DFT results

According to hybrid DFT (HSE06), a B-on-N antisite in hexagonal boron nitride (at the measured lattice, charge +1, spin 1/2, about C1 symmetry, nucleus: B with 3 B at 1.69 to 1.83 Å and 1 N at 1.77 Å, part of the defect and with the most spin) (remark: the state is in doubt) has a quadrupole coupling eQVzz/h of ¹¹B of -3.50 MHz, a field-gradient asymmetry η of 0.22, a net spin on the atom (in its Voronoi cell) of 0.383 electrons, a net s spin on the atom (in its PAW sphere) of 0.014 electrons and a net p spin on the atom (in its PAW sphere) of 0.256 electrons.